[r²SCAN+rVV10] α-Al₂O₃(0001), hydroxylated, 15.3 bridging OH groups/nm², reaction W(CO)6 → W(CO)5* + CO (neutral ligand's displacement), 1.37 nm² slab cell: length of the new W-O bond in the product = 2.36 Å